Calculated properties

spinel CdY2Se4 (Fd-3m, no. 227) by MACE-MPA-0 (machine-learned potential) => E_form -1.54 eV/atom
ordered Sn0.5Ge0.5Pb7 (P-42m, no. 111) by PET-OMat-S (machine-learned potential) => E_form 0.27 eV/atom
Fe4NiBi2 (I4/mcm, no. 140) by GGA-PBE => E_form 0.28 eV/atom
Y2InGa5 (I4/mmm) by MACE-MPA-0 (machine-learned potential) => E_form -0.51 eV/atom
Co3Pt2Ni3 (P4mm) by GGA-PBE => E_form -0.08 eV/atom
NaReO4 (I41/amd, no. 141) by vdW-DF => E_form -2.09 eV/atom; vs experiment: NaReO4 (I41/a): formation enthalpy = -1042 kJ/mol (298.15 K)
rock salt CdTe (Fm-3m, no. 225) by LAK => E_form -0.38 eV/atom; vs experiment: CdTe (F-43m): formation enthalpy = -24.3 kcal/mol, or -0.5269 eV/atom (298 K)
ordered Hf0.25Zr0.25Ti0.5O2 (Cmm2, no. 35) by SevenNet-0+D3(BJ) (machine-learned potential) => E_form -3.28 eV/atom
LiBaTiH6 (F-43m, no. 216) by PET-OMat-S (machine-learned potential) => E_form -0.22 eV/atom
RhPtAl2 (P4/mmm, no. 123) by MS2 (remark: doubtful: it includes the strain energy of another functional's geometry) => E_form -1.03 eV/atom
Ba2ZnMoO6 (Fm-3m) by DFT-LDA (remark: doubtful: it includes the strain energy of another functional's geometry) => E_form -2.85 eV/atom
TiNbAl6 (Cmmm, no. 65) by GGA-PBE => E_form -0.41 eV/atom
Ir2PtNiSi4 (Pm) by GGA-PBEsol (remark: doubtful: it includes the strain energy of another functional's geometry) => E_form -0.71 eV/atom
LiBiO2 (P4mm) by r2SCAN meta-GGA (remark: doubtful: it includes the strain energy of another functional's geometry) => E_form -1.49 eV/atom
ordered Hf0.25Zr0.75Se2 (C222, no. 21) by r2SCAN meta-GGA => E_form -1.43 eV/atom
CaAl2 (I4/mmm, no. 139) by AM05 => E_form -0.12 eV/atom; vs experiment: CaAl2 (Fd-3m): formation enthalpy = -100 kJ/mol, or -0.346 eV/atom
WHf2ZrS5Se3 (Pm) by rev-vdW-DF2 (remark: doubtful: it includes the strain energy of another functional's geometry) => E_form -1.24 eV/atom
Fe2In (Cmmm, no. 65) by PET-OMat-S (machine-learned potential) (remark: not the ground state) => E_form 0.24 eV/atom
Ag2Cr2MnO7 (P-421m, no. 113) by PBE+U => E_form -1.35 eV/atom
Ru4HgPb (P-6m2) by DFT-LDA (remark: doubtful: it includes the strain energy of another functional's geometry) => E_form 0.63 eV/atom
NbMoS4 (P-6m2) by GGA-PBE (remark: doubtful: it includes the strain energy of another functional's geometry) => E_form -1.00 eV/atom
Al2CoNi (P4/mmm, no. 123) by MACE-MPA-0 (machine-learned potential) => E_form -0.63 eV/atom
Sc4Ir7Co (C2/m, no. 12) by r2SCAN meta-GGA (remark: doubtful: it includes the strain energy of another functional's geometry) => E_form -0.76 eV/atom
As8Te9 (R-3m) by DFT-LDA => E_form -0.01 eV/atom
LuYIn4Ga2 (Pmm2, no. 25) by r2SCAN meta-GGA (remark: doubtful: it includes the strain energy of another functional's geometry) => E_form -0.47 eV/atom
Ba2SrHf3O9 (P-3m1, no. 164) by MACE-MPA-0 (machine-learned potential) => E_form -3.52 eV/atom
Cs4PtPd (R-3m) by PET-OMat-S (machine-learned potential) => E_form 0.00 eV/atom
GeInSb3Te7 (P3m1, no. 156) by GGA-PBEsol (remark: doubtful: it includes the strain energy of another functional's geometry) => E_form -0.16 eV/atom
LiSbZr2O6 (C2/m) by GGA-PBEsol => E_form -2.64 eV/atom
ordered CdZr0.5Ti0.5O3 (R3, no. 146) by DFT-LDA (remark: doubtful: it includes the strain energy of another functional's geometry) => E_form -2.56 eV/atom
NbMoSeSTe2 (P3m1, no. 156) by DFT-LDA (remark: doubtful: it includes the strain energy of another functional's geometry) => E_form -0.61 eV/atom
HgCl2, sheet by GGA-PBEsol (remark: doubtful) => E_form -0.62 eV/atom